Simulation summary

Compound; Symmetry; Case; Method; Remark; Result
Al4Cu2Ni3Ru; P3m1, No. 156; -; PBEsol; -; DOS near E_F (about ±0.2 eV) 0.491 states/eV per atom
rhombohedral BiFeO3; R3c; +3.6% biaxial strain in the (0001) plane, other dimensions held; mBJ; -; calculated E_gap 2.32 eV
MnLi2F6; P-3m1, No. 164; -1% biaxial strain in the (0001) plane; PBEsol; doubtful; m_h* (harmonic average over directions) 5.550 m_e
Hf2PbCaO6; Amm2, No. 38; -; PBEsol; -; calculated smallest direct gap 3.287 eV